First-principles data

crystal	space group	system	functional	remark	result
Cr4MoW3N8	P-3m1	-	r²SCAN	doubtful	volume per atom 9.1 Å^3/atom
TiMnGa2	Pmmm	-	MACE-MPA-0 (machine-learned potential)	without LO-TO splitting	highest phonon wavenumber at q = 0 (without LO–TO splitting) 256 1/cm
WSTe	R3m	-	r2SCAN+rVV10	doubtful: it includes the strain energy of another functional's geometry	ΔH_f -0.45 eV atom⁻¹
ordered Ga0.5Al0.5As	P2/m	-	PBEsol	-	a 6.967 angstrom; unit-cell parameter b 4.028 angstrom; unit-cell parameter c 7.106 angstrom
AlN	Fm-3m	(001) surface, 4.0 Å film	revPBE	doubtful: it includes the strain energy of another functional's geometry	surface energy per unit area 1.07 J/m^2
Co2NiCu	C2/m	-	PBEsol	-	avg. distance from Co to its 12 NNs 2.467 angstrom
hcp ruthenium (10-10)	P6_3/mmc	slab thickness = 7.1 Å	PBEsol	-	near-Fermi-level density of states (DOS, window half-width ≈ 0.2 eV) 1.455 states/eV per atom
WMoSe4	P-6m2	V substituting for Mo, under -1.2% of biaxial strain in the (0001) plane, 1 in 4	LDA	doubtful	net spin magnetic moment per cell 0.003 μ_B; largest atomic spin magnetic moment 0.001 μ_B
Ni2Cu5	C2/m	-	EAM (force field)	without LO-TO splitting	highest phonon wavenumber at q = 0 (without LO–TO splitting) 262 1/cm
Cu3NbSe2S2	Cmm2	neutral vacancy on the Cu sublattice (site 2 of 2), pure-element reservoirs, 32-atom supercell	SCAN	doubtful: it includes the strain energy of another functional's geometry	ΔE_f 1.15 eV
alpha-magnesium chloride	-	atomically thin sheet, thickness of 2 layers	r2SCAN+D3(BJ)	-	ionization potential (IP) 8.57 eV
Si3CGe2 (100)	I-4m2	slab thickness = 5.4 Å	LDA	-	near-Fermi-level density of states (DOS, window half-width ≈ 0.2 eV) 0.422 states/eV per atom
MgSiO3 (magnesium metasilicate)	C2/m	-	PBE	doubtful	hole eff. mass (directional harmonic avg.) 9.257 mₑ
GeP	C2/m	sheet, 1 layer	HSE06@PBE	-	E_vac − E_CBM 3.61 eV
In2AlP2As (11-20)	P3m1	slab thickness = 6.1 Å	PBEsol	-	ionization potential (IP) 5.31 eV
1T-platinum diselenide	-	neutral antisite Se on the Pt sublattice, in-plane strain: -2% biaxial, plane: (0001), cell size: 27 atoms, μ_Pt at the Pt-rich limit	PET-OMat-S (machine-learned potential)	doubtful: it includes the strain energy of another functional's geometry	ΔE_f 2.56 eV